GGA-PBE run on Na3SbSe3S in R3m, #160 finished: CBM effective mass = 0.63 m₀
GGA-PBEsol run on spinel Sn3N4 in Fd-3m, #227, In-for-Sn substitution (InSn) (4-fold site), sublattice concentration 1/12 finished: calculated widest gap in the density of states around EF = 0.421 eV, calculated energy separation between the highest filled and lowest empty states = 0.000 eV [lab value: undoped Sn3N4 (γ, spinel, Fd-3m): band gap = 1.6 eV (direct, approximate)]
GGA-PBE run on HfZrTiN3 in Imm2, (010) surface, 4.5 Å film finished: work function = 2.73 eV
GGA-PBE run on MgSnS2 in P4/mmm, (110) surface, 11.2 Å film finished: E_vac − E_CBM = 3.39 eV
LDA run on WSSe in R3m, #160 finished: cell volume per atom = 18.3 Å3/atom
HSE06 run on WMo3O12 in Amm2, #38, freestanding sheet, N = 2 layers finished: calculated Eg (direct) = 1.591 eV
GGA-PBEsol run on Ge3N4 in I-43d, #220, neutral Ge vacancy defect (VGe), 28-atom supercell finished: average outward breathing displacement of the defect's nearest neighbours = -0.005 Å, maximum change in position of a host atom = 0.102 Å
optB88-vdW run on NiSi in Pmmn finished: electronic DOS in a window of about ±0.4 eV centered on the Fermi energy = 0.285 states/eV per atom
PBE0@PBE run on AgCl, thin film exposing the (001) face, ca. 11 Å thick, outermost silver exchanged for sodium finished: calculated bandgap energy = 4.02 eV
MACE-MPA-0 (machine-learned potential) run on ZrNbN2 in P-6m2, #187, C-for-N substitution (CN), sublattice concentration 1/18 finished: ΔE_sub = 1.49 eV
GGA-PBE run on Ga5Sb2P2As in P1, #1 finished: E_f = -0.27 eV per atom
GGA-PBE run on α-LiAlO2, neutral Li vacancy defect (VLi), 64-atom supercell finished: average outward breathing displacement of the defect's nearest neighbours = 0.048 Å, maximum change in position of a host atom = 0.096 Å
LDA run on CuSe2 in Pnnm finished: electronic DOS in a window of about ±0.2 eV centered on the Fermi energy = 0.478 states/eV per atom
SevenNet-0 (machine-learned potential) run on clinocervantite (SbO2), (110)-oriented surface, film thickness 7.9 Å finished: surface formation energy = 0.85 J/m2
SevenNet-0 (machine-learned potential) run on defect chalcopyrite CdGa2Te4, neutral Te-on-Ga antisite defect (TeGa) (site 2 of 2), 35-atom host supercell, chemical potentials taken from the elemental phases finished: defect formation enthalpy ΔHf = 1.26 eV
LDA run on Fe3Ni2(001) slab in Immm, #71, film thickness 13.1 Å finished: magnetization M = 1.71 μB per atom
GGA-PBE run on hexagonal WC, (0001) biaxial strain, ε∥ = +0.5% finished: electronic DOS in a window of about ±0.4 eV centered on the Fermi energy = 0.157 states/eV per atom
r²SCAN run on Sc4O3S3 in R32, #155, neutral O vacancy defect (VO), 30-atom supercell finished: calculated widest gap in the density of states around EF = 1.035 eV, calculated energy separation between the highest filled and lowest empty states = 0.478 eV
GGA-PBEsol run on BaHfS3 in P3m1, (11-20) surface, 6.7 Å film finished: ionisation energy = 5.42 eV
GGA-PBE run on CoSbO4 in I-4m2, (100) surface, 3.9 Å film finished: surface formation energy = 0.74 J/m2
GGA-PBEsol run on RhAuPb4(100) slab in I422, #97, film thickness 7.1 Å finished: work function = 3.63 eV
r²SCAN run on Ta3W2C5 in Immm, #71 finished: E_f = -0.35 eV per atom
GGA-PBE run on L21 LuAu2In, Mg-for-In substitution (MgIn), sublattice concentration 1/8 finished: electronic DOS in a window of about ±0.4 eV centered on the Fermi energy = 0.392 states/eV per atom
HSE06@PBE run on Cd2HgSTe2(010) slab in Imm2, #44, film thickness 8.9 Å finished: E_vac − E_CBM = 4.29 eV